| compound | space group | case | experiment | functional | remark | result |
|---|---|---|---|---|---|---|
| Mo3VTe8 | P-6m2 | - | - | rev-vdW-DF2 | - | maximum spin magnetic moment on a single atom 0.760 Bohr magnetons |
| orthorhombic strontium bismuth niobium oxide (Sr<sub>2</sub>BiNbO<sub>6</sub>) | Pmm2, orthorhombic | lattice fixed to that of Ba<sub>2</sub>BiNbO<sub>6</sub> | - | HSE06@PBE | - | calculated minimum vertical band gap 3.419 eV |
| hexagonal copper nickel selenide (Cu<sub>2</sub>NiSe<sub>3</sub>) | P-6m2, hexagonal | pressure: 1.5 GPa | - | GGA-PBEsol | - | density of states within about 0.4 eV of the Fermi energy 0.677 states/eV per atom |
| LiMgP | P4/nmm | - | - | GGA-PBEsol | - | lowest zone-center optical phonon frequency (negative if imaginary) 160.9 1/cm |
| MnPtNi6 | Fm-3m | - | - | SevenNet-0 (machine-learned potential) | - | bulk modulus B<sub>0</sub> 195 GPa |
| HgZnS2 | R3m | at 2 GPa | - | Stillinger-Weber (force field) | without LO-TO splitting | highest optical phonon frequency at Γ 462 1/cm |
| ferruccite (NaBF<sub>4</sub>) | - | - | - | GW (G0W0@PBE) | - | calculated minimum vertical band gap 12.76 eV |
| orthorhombic tantalum tungsten molybdenum sulfide (TaWMo<sub>2</sub>S<sub>8</sub>) | Pmm2, orthorhombic | under uniaxial strain of -1.6% in the [001] direction | - | PBE+D3(BJ) | - | distance from sulfur to the furthest atom in its first coordination sphere 2.433 Å; mean transverse strain ε<sub>trans</sub> 0.270 % |
| rhombohedral PtCu<sub>3</sub>Al intermetallic | R3m, rhombohedral | - | - | PET-OMat-S (machine-learned potential) | - | Hill-averaged shear modulus G<sub>H</sub> 57.23 GPa; Young's modulus (Voigt–Reuss–Hill average) 152.3 GPa; elastic stiffness c11 237.1 GPa; elastic stiffness c12 115.4 GPa; elastic stiffness c13 95.17 GPa; elastic stiffness c33 266.5 GPa |
| ordered InSe<sub>0.5</sub>S<sub>0.5</sub> | - | sheet | - | HSE | doubtful | conduction band minimum below the vacuum level 4.1 eV |
| rhombohedral titanium niobium nitride (Ti<sub>6</sub>NbN<sub>7</sub>) | R-3m, rhombohedral | pressure: 3 GPa | - | GGA-PBE | - | density of states within about 0.4 eV of the Fermi energy 0.428 states/eV per atom |
| Ti2C | Fd-3m | +1% biaxial strain in the (001) plane | - | GGA-PBE | - | calculated bandgap energy 0.0 eV |
| HfZrNb2N4 | Pmmm | +1.5% biaxial strain in the (100) plane | - | GGA-PBE | - | lattice parameter a 3.131 Å; b-axis lattice constant 4.562 Å; c lattice constant 6.460 Å; mass per unit volume 9.207 g/cm^3; ⟨d<sub>NN</sub>⟩ 2.241 Å; smallest first-neighbour distance of zirconium 2.277 Å |
| monoclinic hafnium copper oxide (HfCu<sub>3</sub>O<sub>4</sub>) | P2/m, monoclinic | pressure: 1.5 GPa | - | r²SCAN | - | maximum spin magnetic moment on a single atom 0.605 Bohr magnetons |
| Cr4AlSnC2 | P-6m2 | -1.2% biaxial strain in the (0001) plane | - | GGA-PBEsol | - | lattice parameter a 2.886 Å; c lattice constant 12.68 Å; mass per unit volume 6.857 g/cm^3; ⟨d<sub>NN</sub>⟩ 2.145 Å; smallest first-neighbour distance of carbon 1.951 Å; distance from carbon to the furthest atom in its first coordination sphere 1.959 Å |
| tetragonal ordered Hf<sub>0.5</sub>Zr<sub>0.25</sub>Ti<sub>0.25</sub>O<sub>2</sub> | P-42m, tetragonal | - | - | GGA-PBEsol | doubtful | CBM effective mass 1.90 mₑ |
| cubic BaPbTiSnO<sub>6</sub> | F-43m, cubic | under uniaxial strain of +2.4% in the [001] direction | - | GGA-PBE | - | calculated bandgap energy 2.6 eV |
| Ni2InSb | Immm | at 4 GPa | - | GGA-PBE | - | lowest zone-center optical phonon frequency (negative if imaginary) 81.60 1/cm |
| rhombohedral lanthanum hafnium oxide (La<sub>4</sub>Hf<sub>3</sub>O<sub>12</sub>) | R-3, rhombohedral | - | - | GGA-PBE | - | calculated bandgap energy 4.3 eV |
| Hf<sub>2</sub>PtS<sub>5</sub>Se | - | sheet, ε<sub>yy</sub> = +2%, other strain components zero, y in-plane and ⊥ shortest lattice vector | - | HSE06@PBE | doubtful | conduction band minimum below the vacuum level 4.6 eV |
| 4H-ZnSe | - | - | ZnSe (F-43m): band gap 2.7 eV (bulk) | r²SCAN | - | calculated minimum vertical band gap 1.890 eV |
| cubic silver copper palladium antimonide (AgCuPdSb) | F-43m, cubic | - | - | WC | - | average volume per atom 16 Å^3/atom |
| AlInPAs | R3m | -0.8% biaxial strain in the (11-20) plane | - | r²SCAN | - | hole conductivity effective mass (directional harmonic mean) 0.225 mₑ |
| orthorhombic niobium vanadium oxide (Nb<sub>3</sub>VO<sub>8</sub>) | Cmmm, orthorhombic | under uniaxial strain of -2% in the [010] direction | - | GGA-PBEsol | not the ground state | net magnetic moment μ 0.3 μ_B/atom |